| Compound | Symmetry | Case | Method | Remark | Result |
|---|---|---|---|---|---|
| reaction MoCp2Cl2(g) + 10/3 N2O(g) → Mo(s) + 4/3 CpH(g) + 10/3 CO(g) + 10/3 N2(g) + 2 HCl(g) | - | - | rev-vdW-DF2 | this method missed its lab check, putting depositions too far uphill | ΔE_elec of reaction -2.63 eV; ΔG_rxn (200 °C, each gas at 1 bar) -7.57 eV; ΔG_rxn (300 °C, each gas at 1 bar) -8.47 eV; ΔG_rxn (400 °C, each gas at 1 bar) -9.37 eV |
| Al_6 on F-terminated TiN(111), F filling every site of the next N layer | - | - | r²SCAN+rVV10 | an idealized termination; this method missed its lab check; reactions weren't searched for, so a lower one may exist | relative energy of the surface-bond-cleaving geometry versus the lowest-lying intact geometry -3.53 eV |
| F-terminated m-HfO2(-111) (18.3 F nm⁻²) | - | reaction Hf* + F* + CF3COOH(g) → Hf(CF3COO)* + HF(g) at a top Hf atom (originally bonded to 6 F; already out on the surface, 6.3 Å from its lattice site), surface: rebuilt, cell area: 1.31 nm² | HSE06-D3(BJ)//r²SCAN+rVV10 | not checked against measurements; the surface has many rebuilt forms, and lower ones may exist; the surface is metastable, as it has a lower form | ΔE_rxn for the ligand-uptake step -0.29 eV |
| RhAl | Pm-3m | randomly placed Si atoms on Al sites, 2.8 per 100 lattice sites, or 6% of the Al sites | LDA on PBEsol geometries | - | Fermi-level DOS per atom 0.35 states/(eV atom) |
| amorphous In-Ga-O with In:Ga = 2:1 | - | O atom (bonded to 1 In and 2 Ga at 1.88 to 2.14 Å), quenched sample no. 4, free of defects | HSE06 on r²SCAN geometries | such values missed their lab check; a learned potential made the glass | oxygen-17 quadrupolar coupling C_Q 3.91 MHz |
| the reaction Hf(HN(CH3)2)(NH2)(Cp)* → Hf(NH2)(Cp)* + HN(CH3)2* on Hf/N-terminated HfN(100) | - | - | harmonic transition-state theory on optB88-vdW//rev-vdW-DF2 | the same calculation in rev-vdW-DF2 missed its lab check on barriers | base-10 logarithm of the forward reaction rate constant in s⁻¹ at 200 °C 12.6; base-10 logarithm of the forward reaction rate constant in s⁻¹ at 300 °C 12.8; base-10 logarithm of the forward reaction rate constant in s⁻¹ at 400 °C 12.9; log10 kb (s⁻¹ per site, unit coverages) at 300 °C 5.2 |
| polar orthorhombic (Pca21) Hf0.5Zr0.5O2 with Mg on 3.12% of the cation sites and W on 3.12% of the cation sites | - | stress-free, one quasi-random Hf15Zr15MgWO64 cell, uniform polarization reversal with the polar and spacer layers swapping roles | DFT (LDA) | not checked against measurements; the band's highest image may be no saddle; another path to the same state is lower | polarization reversal barrier 124.1 meV per formula unit |
| H-terminated Si(110) (one H per surface Si atom) | - | etch step (*Si)(*SiH)2Si(OCH3) + H2O(g) → (*Si)(*SiH)Si(OCH3)(OH) + *SiH2 (H2O breaking the Si-Si chain bond), simulation box with 1.25 nm² in-plane area | rev-vdW-DF2//r²SCAN+rVV10 | r2SCAN+rVV10 missed its lab check on barriers | activation energy from the adsorbed state 1.97 eV; transition-state energy relative to the separated reactants 1.78 eV; backward barrier 1.41 eV; overall energy barrier (largest rise from any state to a later one) 1.97 eV |
| alpha-Ta | - | migration of the Zr_Ta–V_Ta pair, path: the lowest for long-range travel | DFT-PBEsol | this method missed its lab check | diffusion barrier at -1.5% volume change under isotropic (hydrostatic) strain 0.822 eV; diffusion barrier at +1.5% volume change under isotropic (hydrostatic) strain 0.800 eV; Em at -2% biaxial (110) in-plane strain, most favourable orientation 0.805 eV; Em at +2% biaxial (110) in-plane strain, most favourable orientation 0.785 eV; minimum hopping barrier among orientations at ε = -1% under uniaxial stress σ ∥ [100] 0.798 eV; minimum hopping barrier among orientations at ε = +1% under uniaxial stress σ ∥ [100] 0.800 eV |
| tungsten at the Σ7 (321)[-111] symmetric tilt grain boundary in fcc rhodium | - | area per solute atom of 0.81 nm² | DFT-PBEsol | the same calculation in r2SCAN missed its lab check | solute segregation energy to the lowest-energy site from a substitutional site in bulk Rh (negative if bound) -0.01 eV |
| Si/Ti-terminated (131) surface of C54-type TiSi2 containing one Mo-on-Ti point defect 4.6 Å deep | - | crystal axes a, b, c in order of increasing length | r²SCAN+rVV10 on rescaled rev-vdW-DF2 geometries | the same calculation in rev-vdW-DF2 missed its lab check on pure metals | E_f(Mo_Ti) with respect to solid Mo and Ti 0.18 eV |
| GaP | - | Os_Ga center, overall spin moment 1 μB when the defect charge is 0, 2 μB when it is -1 | HISS | the spin is unsure; from an extrapolated curve; such barriers missed their lab check, and real ones can be far lower | classical barrier for electron capture at charge state 0 (configuration-coordinate diagram) 0.62 eV |
| Bi at the coincidence interface of Cu(111) with Al-terminated wurtzite AlN(0001) | - | substituting for Cu 1.3 Å from the interface plane, one solute atom per 0.72 nm², matched at 13:9 surface cells, rotated by 13.9°, AlN strained by -2.2% and -2.2% | DFT (r2SCAN) | not checked against measurements; an idealized interface, with no sites tried inside the AlN | impurity segregation energy with respect to the substitutional position in bulk Cu (negative = attractive) -0.90 eV |
| the reaction N2H4* → NH2NH* + H* on Ru(0001) precovered with 5.9 O per nm² | - | 1.02 nm² cell | r²SCAN+rVV10//rev-vdW-DF2 | the same calculation in rev-vdW-DF2 missed its lab check on clean surfaces' barriers; any barrier to entering the layer is left out | apparent activation energy relative to the gas-phase reactant -0.85 eV |
| OH-terminated anatase TiO2(001) (4.7 terminal OH nm⁻²) | - | N atom (in C6H18N3Zr; bonded to 2 C and Zr, and to Ti of the surface; one of 2 alike) of the adsorbed product of the step O-H* + Zr(NMe2)4 → O-Zr(NMe2)3* + HNMe2, coverage = 0.78/nm2 | PBEsol ΔSCF on r²SCAN+rVV10 geometries | its lab check passed, but had no case like this; the real surface's full reconstruction is left out; the product may have lower forms | BE(N 1s) relative to E_vac of the surface prior to adsorption (single-line experimental calibration) 403.55 eV |
| ZnInGaO4 | R3m | Pt_Ga center, ordered cell, charge-neutral, 1 unpaired e⁻, nd = 1e20 cm⁻³, at 300 K, within the RTA | HSE06 (partly with r²SCAN force constants) + T-matrix and Boltzmann transport | the same calculation in r2SCAN missed its lab check; leaves out scattering by the defect's spin or reorientation; the real, disordered material conducts heat much less well | phonon frequency at 50% cumulative lattice thermal conductivity 1.3 THz; phonon mean free path ℓ at which the normalised accumulated κ is 50% 190 nm |